Q: What does DFT-HSE06 give for F incorporated on the O sublattice adjacent to the F interstitial in bixbyite In₂O₃ in Ia3̄ (in its lowest form at each charge) (remark: the supercell may bias an open shell's anisotropy; not checked against measurements)?
A: The change in charged-state formation energy at EF = VBM, q = +1, hydrostatic ΔV/V = -1.5% is 150 meV, the change in charged-state formation energy at EF = VBM, q = +1, hydrostatic ΔV/V = +1.5% is -146 meV, the strain-induced change in formation energy of the defect in charge state +1 with the Fermi level at the valence band maximum, most favourable orientation, (001) biaxial strain of +2% is -218 meV, the formation energy at -1% strain under [110] uniaxial stress relative to the unstrained crystal, charge state +1, energetically most favourable orientation, Fermi level at the valence band maximum is 6 meV and the formation energy at +1% strain under [110] uniaxial stress relative to the unstrained crystal, charge state +1, energetically most favourable orientation, Fermi level at the valence band maximum is -81 meV.

Q: What does ωB97M-V//ωB97X-D3(BJ) give for gaseous SiF(OMe)2 (name: fluorodimethoxosilicon)?
A: The Si 3s character of the orbital vacated on vertical ionization is 31 %, the Si 3p character of the orbital vacated on vertical ionization is 29 %, the O 2p character of the orbital vacated on vertical ionization is 22 %, the F 2p character of the orbital vacated on vertical ionization is 6 %, the fraction of the vertically ionized orbital outside the occupied free-atom shells is 6 % and the r_rms of the orbital vacated on vertical ionisation is 1.6 Å.

Q: What does r2SCAN on r2SCAN+rVV10 geometries give for a C atom (bonded to 2 H, C and Al; one of 3 alike) of intact adsorbed AlEt3 on SiO₂(101) (α-cristobalite, single SiOH: 4.9 nm⁻²) (coverage 0.61 per nm²)?
A: The ground-state partial charge on C from Bader analysis is -0.58 e, the C Bader charge (core-hole state, incl. hole charge) is -1.27 e, the increase in the adsorbate's Bader electron population with the core hole (an overestimate of the charge transfer) is 0.06 and the spread of the C 1s initial-state shifts across like atoms (highest minus lowest) is 0.44 eV.

Task: estimate the r2SCAN-D4//ωB97X-D3(BJ) result for the gas-phase dissociative ionization e⁻ + AlH(OiPr) → Al(OiPr)⁺ + H + 2 e⁻ (remark: not checked against measurements).
Answer: thermochemical threshold Eth(0 K) 9.97 eV

Q: What does transition-state theory on r2SCAN+rVV10 give for tricarbonyl(cycloheptatriene)molybdenum adsorbed on bare copper(111) (0.88 nm² cell, gas at 10 Pa) (remark: the adsorbed molecule has a nearly broken bond)?
A: The log10(equilibrium coverage) of the molecularly adsorbed species at 250 °C, as a fraction of sites and with reactions neglected is -0.8.

Q: What does DFT-r2SCAN give for polar o-ZrO₂ with 18.8% of the cations replaced by Gd and 4.69% of the O sites left vacant as compensation (stress-free, one quasi-random Zr26Gd6O61 cell) (remark: not checked against measurements; the polar phase is strongly distorted; a more distorted form of the stress-free polar phase is lower)?
A: The ε∞ (mean) is 4.82.

Q: What does r2SCAN+rVV10//rev-vdW-DF2 give for the conversion of adsorbed MoH₂ and adsorbed hydrogen into adsorbed MoH and adsorbed H₂ on Mo(321) (remark: this method puts whole depositions too far uphill)?
A: The ΔrE for separately adsorbed species is 1.08 eV.

Task: estimate the r2SCAN on HSE06 geometries result for an Ag substitutional in Si (charge 0, spin 1/2, about Cs symmetry, nucleus: Si with 4 Si at 2.35 to 2.36 Å, 6.71 Å from the atom with the most spin, mean of 2 alike) (remark: not the lowest state that a search found; not HSE06's ground state; may be spin-contaminated; sensitive to the k-mesh; rough, as it's sensitive to the k-mesh; the isotropic part lacks core polarization).
Answer: ²⁹Si isotropic hyperfine coupling constant -23.1 MHz and silicon-29 dipolar hyperfine coupling constant (A∥ − A_iso)/2 -4.00 MHz